Computed values

Au2Cu8Ge, (100) surface slab, film thickness ~13 Å, plane indexed on the ordered lattice, Hg replacing the outermost Au atoms | v2-sregTM | density of states within about 0.2 eV of the Fermi level: 0.371 states/eV per atom
CoNiCu6 in R3m, (11-20) surface, 5.0 Å film | PBEsol | density of states within about 0.2 eV of the Fermi level: 0.699 states/eV per atom | spin polarisation near the Fermi level: -41.85 % | largest spin moment on one atom: 1.891 μB